r²SCAN+rVV10 gives the removal of one surface atom as Rh(g) on N adsorbed on clean Rh(100), coverage 10.5 nm⁻² (surface unit cell of 1.15 nm²) (remark: not checked against measurements; a rebuilt layer, which a real surface needn't reach; an upper bound; r2SCAN+rVV10's magnetism here may be an artefact) a removal energy (at the easiest site found, with any ligands taken from the surface) of 6.82 eV.
LAK with a full core hole on r²SCAN geometries gives an O atom (neighbours Ga at 1.82 Å (which has 4 O), Zn at 1.97 Å (4 O), In at 2.11 Å (5 O)) in amorphous In-Ga-Zn oxide (In:Ga:Zn = 3:1:1) (defect-free, quenched sample 7, 1 eV broadening, energy scale calibrated to ZnO's measured peak) (remark: not checked against measurements; a learned potential made the glass) a peak cross-section of the O K-edge absorption (1st of 3 peaks) of 0.95 Mb, a peak cross-section of the O K-edge absorption (2nd of 3 peaks) of 0.98 Mb and a peak cross-section of the O K-edge absorption (3rd of 3 peaks) of 0.47 Mb.
HSE06 on r²SCAN geometries gives a Zn atom (neighbours O at 1.86, 1.88 and 1.91 Å; nearest metal Ga at 3.06 Å; 4.64 Å from the defect) at an O vacancy with two H 3.0 Å away (charge +1; as H2; the missing O was bonded to 1 Ga and 2 Zn; the metals nearest to the vacant site are Ga at 1.8 Å, Zn at 2.6 Å, Zn at 2.8 Å, In at 3.1 Å and Ga at 3.7 Å) in low-density non-crystalline InGaZnO4 (mass density 4.75 g/cm³) (remark: not checked against measurements; a learned potential made the glass; the structure isn't a minimum in HSE06; the isotropic part lacks core polarization; this form is never the stable one in HSE06) an isotropic ⁶⁷Zn hyperfine coupling of 17.2 MHz, a principal ⁶⁷Zn hyperfine value (smallest in size) of 16.4 MHz, a principal ⁶⁷Zn hyperfine value (middle in size) of 16.9 MHz and a principal ⁶⁷Zn hyperfine value (largest in size) of 18.2 MHz.
RPBE//r²SCAN+rVV10 predicts that the ligand transfer F* + Si(CH3)4 → CH3* + SiF(CH3)3, which hands CH3 to a top Sn atom (originally bonded to 5 O and 1 F) on fluorinated rutile SnO2(110) slab with 9.3 surface F per nm² (surface unit cell of 1.29 nm²) (remark: not checked against measurements; sensitive to the slab's thickness; the product has a lower form) has a reaction energy (from the separated reactants to the separated products) of 0.81 eV and a desorption energy of the gaseous product of 0.29 eV.
PBEsol on HSE06 geometries gives interstitial O (charge 0; 6.4 Å into the amorphous InGa3Zn2O8 from the interface; nearest its centre are O at 0.0 Å, Ga at 1.9 Å and Zn at 2.0 Å) in a stack of a-Al2O3/a-InGa3Zn2O8 stack (remark: atoms' shifts narrowly missed their lab check; one small model of the interface; includes a wider rearrangement of the stack; atoms move off their sites) an initial-state O 1s binding-energy shift caused by the defect (one atom 2.8 Å from the defect's centre) of 1.11 eV, an initial-state O 1s binding-energy shift caused by the defect (one atom 3.0 Å from the defect's centre) of 0.07 eV, an initial-state O 1s binding-energy shift caused by the defect (one atom 3.1 Å from the defect's centre, the lower in value of 2 sorts there) of 0.06 eV, an initial-state O 1s binding-energy shift caused by the defect (one atom 3.1 Å from the defect's centre, the higher in value of 2 sorts there) of 0.12 eV, an initial-state O 1s binding-energy shift caused by the defect (one atom 3.2 Å from the defect's centre, the lower in value of 2 sorts there) of -0.03 eV and an initial-state O 1s binding-energy shift caused by the defect (one atom 3.2 Å from the defect's centre, the higher in value of 2 sorts there) of 0.21 eV.
TASK gives H interstitial near the o-Hf0.5Zr0.5O2(100)/a-SiO2 interface (1.8 Å deep in the amorphous SiO2 measured from interface #1, number of bonds: 1 to O for charge +1 e, 1 to Si for charge -1 e) (remark: one site in one model; the H stays a proton, with its electrons on the stack's own atoms; its depth differs with its charge; the same calculation in HSE06 missed its lab check) an effective correlation energy U (charge 0) of -3.23 eV.
harmonic transition-state theory on r²SCAN+rVV10//rev-vdW-DF2 predicts that the surface reaction N2O_ads → NO_ads + N_ads on Ru(0001) with 2.0 × 10¹⁴ cm⁻² of preadsorbed CH2CHCHCH2 (1.02 nm² surface supercell) (remark: the same calculation in rev-vdW-DF2 missed its lab check on clean surfaces' barriers) has a log10 of the forward rate constant in s⁻¹ (200 °C) of 11.4, a log10 of the forward rate constant in s⁻¹ (300 °C) of 11.7, a log10 of the forward rate constant in s⁻¹ (400 °C) of 11.9, a log10 of the backward rate constant in s⁻¹ (300 °C, per site at unit coverages) of -6.7 and a log10 of the reaction probability per collision from the gas (300 °C, if the layer doesn't block it) of 0.0.
DFT-HSE06 predicts that Ba on Al's site in YAG (Y3Al5O12) (space group Ia-3d) (on the 24d site with 4 O neighbours at a mean 1.77 Å, with the pure elements as reservoirs) (remark: a lower state may be missing; not checked against measurements) has a formation energy with Fermi level in mid gap of 6.43 eV, a most stable charge with Fermi level in mid gap of -1 e and a formation energy with Fermi level at valence band top (charge -1) of 9.58 eV.
ωB97M-V/SMD//B3LYP-D4 gives the second transition state in the aqueous cleavage of the Si-Ge bond of SiH2(GeH3)-GeH3 (a cluster model of SiGe) by OH⁻ (1 further explicit water, etchant at 1 mol/L, associative path; at this point: Si-Ge breaks) a Si-Ge Wiberg bond order (bond to the leaving group) of 0.42, an intrinsic atomic orbital charge on the central Si of 0.76 e and an intrinsic atomic orbital charge on the leaving Ge of -0.19 e.
one-shot HSE06 on r²SCAN+rVV10 orbitals and geometries gives a free-standing (001) film of 6 cation layers cut from β (C2/m) Ga2O3 (indexed on a 12.2 × 3.0 × 5.8 Å cell, 2×1 cell, with 2 × (O replaced by NH) on each face per 37 Å² cell) (remark: not checked against measurements; sensitive to the arrangement of H; the k-mesh can miss a band edge) an ionisation energy (mean of both faces) of 7.42 eV and a theoretical band gap (counting any surface states) of 3.67 eV.
DFT-HSE06 gives a cobalt atom occupying a titanium lattice site (CoTi) in rutile TiO2 (charge +2, spin 3/2, about Cs symmetry, nucleus: Co with 6 O at 1.81 to 1.91 Å, part of the defect, 1.83 Å from the atom with the most spin) (remark: transition-metal guests' couplings missed their lab check; a lower, rearranged state exists; the orbital term is left out, and may be large) a principal ⁵⁹Co hyperfine value (smallest in size) of -29.4 MHz, a principal ⁵⁹Co hyperfine value (middle in size) of -58.2 MHz, a principal ⁵⁹Co hyperfine value (largest in size) of -89.8 MHz and a core-polarization part of the isotropic ⁵⁹Co hyperfine coupling of -25.2 MHz.
DFT-r2SCAN predicts that diffusion of manganese along the Σ3 (112)[1-10] symmetrical tilt grain boundary in face-centered cubic copper (remark: this method missed its lab check) has an activation energy including any defect formation (along [1-10]) of 1.34 eV, an activation energy including any defect formation (along [11-1]) of 1.62 eV, an activation energy in the easiest direction minus the bulk's of -0.55 eV and an activation energy in the easiest direction minus the bulk's, plus the segregation energy of -0.70 eV.